DFT results

[GGA-PBEsol] α-cristobalite SiO2(101) with a single-silanol density of 4.9 nm⁻², band of the Si-O stretch of OH bonded to Si (mixed with the motion of the slab's own bonds; bend of OH bonded to Si; the higher in wavenumber of 2 such; 6 modes per cell) at the reacting site before the step O-MoOCl3* + H2O → O-MoOCl2(OH)* + HCl (earlier: MoOCl4 binds at O-H and loses Cl as HCl), in-plane cell area of 1.6 nm²: average length of the bonds undergoing the stretching vibration = 1.630 Å